First-principles data

With PET-OMat-S (machine-learned potential), we obtain for RuRhTa in P63/mmc, no. 194 (remark: without LO-TO splitting) a maximum zone-center phonon frequency (no LO-TO splitting) of 237 cm^-1.

With HSE06 hybrid DFT, we obtain for AlPt4Ti in Cmmm, no. 65 (+1% biaxial strain in the (001) plane) (remark: without LO-TO splitting) a maximum zone-center phonon frequency (no LO-TO splitting) of 369 cm^-1.